When cyclo[CH2CH2CH2CHCH] adsorbed on Si-terminated ZrSi2(021) (axes c < a < b) is calculated with rev-vdW-DF2 (remark: this method missed its lab check), the chemisorption or physisorption energy (negative if bound) is -1.32 eV and the formation energy with CH4(g) and H2(g) as reference states is 3.49 eV.
We ran HSE06 ΔSCF on r2SCAN geometries on an O atom (neighbours Zn at 2.03 Å (which has 4 O), In at 2.12 Å (6 O), In at 2.14 Å (5 O), Zn at 2.23 Å (4 O); 3.64 Å from the defect) at an O vacancy holding two H (charge 0; as two H on metals; the missing O was bonded to 2 In, 1 Ga and 1 Zn; nearest metals In at 2.1 Å, In at 2.1 Å, Ga at 2.3 Å, Zn at 2.8 Å and Ga at 3.3 Å) in amorphous In-Ga-Zn-O (In:Ga:Zn = 3:1:2) (remark: not checked against measurements; a learned potential made the glass; includes a lasting rearrangement of the glass) and found that its O 1s XPS binding energy shift vs. the mean over O atoms in the defect-free film is -0.31 eV.
When gaseous S2F2 (name: disulfur difluoride) is calculated with ωB97M-V without VV10//ωB97X-D3(BJ) (remark: not checked against measurements), the orientationally averaged static electronic polarizability is 6.60 Å3.
We ran DFT (PBEsol) on the Σ99 (771)[1-10] symmetric tilt grain boundary in fcc Au (remark: not checked against measurements; a lower structure may exist; the work of separation may be too high; may not be converged; may depend on the cell's size) and found that its W_sep (work of separation) is 2.00 J/m^2.
When the gas-phase reaction Al(iPr-amd)(C2H5)2 → Al(CH3CH(CH3)NC(CH2)NCH(CH3)CH3)(C2H5) + C2H6 (iPr-amd: N,N'-diisopropylacetamidinate) is calculated with transition-state theory on r2SCAN-D4//PBE0-D3(BJ) with Lindemann falloff (remark: the same calculation in ωB97M-V missed its lab check on main-group rates), the log10 of the rate coefficient in s⁻¹ at 300 °C with N2 as bath gas at 100 Pa is -9.8.
We ran PBEsol on r2SCAN geometries on glide on (10-10) with slip vector 1/3[-12-10] in hexagonal Ru (#194) (under 2% tensile biaxial strain in the plane) (remark: not checked against measurements) and found that its unstable stacking-fault energy, also relaxed sideways is 1266 mJ/m².
When the reaction Hf(NMe2)4 → HfC8H24N4(H)* (in which the surface's O-H bond parts, with what it took from the surface in brackets; Hf(NMe2)4 = tetrakis(dimethylamido)hafnium) at a full inhibitor layer of methanesulfonic acid (bound by MeSO3H + OH* → CH3SO3* + H2O; 4.2 per nm²) on amorphous HfO2 with 6.7 OH per nm² (1.19 nm² cell, gas at 10 Pa) is calculated with transition-state theory on r2SCAN+rVV10 (remark: not checked against measurements; a product has no bond to the surface, and might desorb; one patch of a glass that a learned potential made; other bonds change too; the product can fall back, so it assumes a further step that takes 1 s; with estimated vibrations), the log10(r_net / s⁻¹) per site at 150 °C, competing reactions neglected is -16.2, the log10(r_net / s⁻¹) per site at 250 °C, competing reactions neglected is -16.7 and the log10(r_net / s⁻¹) per site at 350 °C, competing reactions neglected is -17.3.
We ran DFT (r2SCAN) on an O atom (bonded to 3 Ga; 2.62 Å from the defect) at interstitial H (charge -1; as H on metal; nearest metals Zn at 1.6 Å, Ga at 1.8 Å, Ga at 2.7 Å, In at 3.1 Å and Ga at 3.3 Å) in amorphous InGaZnO4 (remark: not checked against measurements; a learned potential made the glass; usually not the lowest form at this charge; without the cell's charged background, about 0.2 eV higher per unit of positive charge; with the core hole its sign may differ) and found that its initial-state O 1s core-level binding energy shift relative to the O average in the defect-free film is 0.40 eV and its initial-state chemical shift of the O 1s XPS binding energy from the same atom's defect-free value is -0.34 eV.